4H-SiC (P63mc), started as P63mc (form 1) | HSE06@PBE | theoretical smallest direct gap: 4.431 eV; vs measured: SiC (3C, F-43m): smallest direct gap 6.0 eV (298 K)
ordered Mg0.75Zn0.25O (R-3m, no. 166), -0.75% biaxial strain in the (10-10) plane | PBE+rVV10L | theoretical smallest direct gap: 3.376 eV